{"formula": "Ba2CoO2Cl2", "sg": "#139", "xc": "rev-vdW-DF2", "total magnetic moment per atom [Bohr magnetons per atom]": 0.4}
{"formula": "SmSF", "sg": "#129", "xc": "vdW-DF2", "total magnetic moment per atom [Bohr magnetons per atom]": 1.7}
{"formula": "MnZn", "sg": "#123", "xc": "DFT-LDA", "total magnetic moment per atom [Bohr magnetons per atom]": 1.5}
{"formula": "Co7Ni2Cu", "sg": "P3m1", "case": "at 12 GPa", "xc": "mBEEF", "total magnetic moment per atom [Bohr magnetons per atom]": 1.4}
{"formula": "MnTaMoIr", "sg": "#129", "xc": "r2SCAN meta-GGA", "remark": "doubtful", "total magnetic moment per atom [Bohr magnetons per atom]": 0.8}
{"formula": "Ca2ScMoO6", "sg": "#12", "xc": "DFT-LDA", "remark": "doubtful", "total magnetic moment per atom [Bohr magnetons per atom]": 0.0}
{"formula": "TiFeO3", "sg": "R-3c", "xc": "DFT (PBEsol)", "remark": "not the ground state", "total magnetic moment per atom [Bohr magnetons per atom]": 0.8}
{"formula": "Cr3AgSe8", "sg": "#12", "case": "magnetic moments reversed on every other (010) plane", "xc": "HSEsol", "total magnetic moment per atom [Bohr magnetons per atom]": 0.0}
{"formula": "ZrNbMn2", "sg": "#123", "xc": "MGGAC", "total magnetic moment per atom [Bohr magnetons per atom]": 0.1}
{"formula": "MnGa2", "sg": "P4/mmm", "xc": "DFT-LDA", "total magnetic moment per atom [Bohr magnetons per atom]": 0.4}
{"formula": "Ba2PVN4", "sg": "P4mm", "xc": "DFT (PBEsol)", "total magnetic moment per atom [Bohr magnetons per atom]": 0.1}
{"formula": "Sc4TiSe3", "sg": "#65", "xc": "PBEsol+SOC", "remark": "not the ground state", "total magnetic moment per atom [Bohr magnetons per atom]": 0.4}
{"formula": "Pu", "sg": "Fm-3m", "xc": "PBEsol+SOC", "remark": "not the ground state", "total magnetic moment per atom [Bohr magnetons per atom]": 3.7}
{"formula": "Fe5Al4Si", "sg": "#123", "xc": "r2SCAN meta-GGA", "total magnetic moment per atom [Bohr magnetons per atom]": 0.3}
{"formula": "Mg2MnIBr5", "sg": "#8", "case": "FM spin arrangement", "xc": "rVV10", "total magnetic moment per atom [Bohr magnetons per atom]": 0.6}
{"formula": "NiCuPt", "sg": "#74", "case": "pressurized to 4.5 GPa", "xc": "r2SCAN meta-GGA", "total magnetic moment per atom [Bohr magnetons per atom]": 0.3}
{"formula": "HfReS2Se2", "sg": "P-3m1", "xc": "r²SCAN+rVV10", "total magnetic moment per atom [Bohr magnetons per atom]": 0.3}
{"formula": "U2OsC2", "sg": "#139", "case": "(001) plane strained biaxially by +2.4%", "xc": "r2SCAN meta-GGA", "remark": "doubtful", "total magnetic moment per atom [Bohr magnetons per atom]": 0.4}
{"formula": "Ba2NbMoO6", "sg": "#225", "case": "pressurized to 10 GPa", "xc": "DFT (PBEsol)", "remark": "not the ground state", "total magnetic moment per atom [Bohr magnetons per atom]": 0.0}
{"formula": "TaTi2O6", "sg": "#163", "xc": "r2SCAN meta-GGA", "total magnetic moment per atom [Bohr magnetons per atom]": 0.1}
{"formula": "TaIrCoZn", "sg": "#216", "xc": "MN12-SX", "total magnetic moment per atom [Bohr magnetons per atom]": 0.2}
{"formula": "Sc3RhCo2", "sg": "#139", "case": "pressurized to 4.5 GPa", "xc": "BEEF-vdW", "total magnetic moment per atom [Bohr magnetons per atom]": 0.0}
{"formula": "RuPt4Ni3", "sg": "I4/mmm", "xc": "DFT-LDA", "total magnetic moment per atom [Bohr magnetons per atom]": 0.2}
{"formula": "O", "sg": "P42/mnm", "xc": "r²SCAN+D3(BJ)", "total magnetic moment per atom [Bohr magnetons per atom]": 1.0}
{"formula": "TiW2CrN4", "sg": "P3m1", "case": "P3m1 order with 4% unlike pairs", "xc": "v2-sregTM", "total magnetic moment per atom [Bohr magnetons per atom]": 0.3}
{"formula": "CoPt6Ni", "sg": "#123", "xc": "DFT (PBEsol)", "total magnetic moment per atom [Bohr magnetons per atom]": 0.5}
{"formula": "ZrTiVTe6", "sg": "#8", "xc": "r²SCAN+D3(BJ)", "remark": "not the ground state", "total magnetic moment per atom [Bohr magnetons per atom]": 0.2}
{"formula": "CuC4N6", "sg": "#136", "case": "using the MnC4N6 cell parameters", "xc": "PBEsol+SOC", "total magnetic moment per atom [Bohr magnetons per atom]": 0.1}
{"formula": "HfFe2", "sg": "#227", "xc": "r²SCAN-L", "total magnetic moment per atom [Bohr magnetons per atom]": 1.1, "lab value": "saturation moment per atom = 0.973 μB (MgCu2 type)"}
{"formula": "Na3Cu3Zn2NiO6", "sg": "#157", "xc": "DFT (PBEsol)", "total magnetic moment per atom [Bohr magnetons per atom]": 0.1}
{"formula": "HfVSe3Te", "sg": "P3m1", "xc": "vdW-DF2", "total magnetic moment per atom [Bohr magnetons per atom]": 0.2}
{"formula": "ZnCoAl4O8", "sg": "#216", "xc": "r²SCAN+rVV10", "total magnetic moment per atom [Bohr magnetons per atom]": 0.2}